Calculated properties

Within DFT-r2SCAN, an O atom (bonded to 1 In, 1 Ga and 1 Zn; 3.89 Å from the defect) at interstitial H (charge -1; as a hydroxyl; nearest metals In at 2.4 Å, In at 2.5 Å, Zn at 2.6 Å, Zn at 2.8 Å and Ga at 3.1 Å) in a-InGaZnO4 (low density, 5.24 g/cc) (remark: such values missed their lab check; a learned potential made the glass; metals trap two of the electrons, and in HSE06 such forms are almost never as stable as charge +1; includes a lasting rearrangement of the glass) is found to have a quadrupole coupling C_Q of ¹⁷O of 4.49 MHz and a field-gradient asymmetry η of 0.38.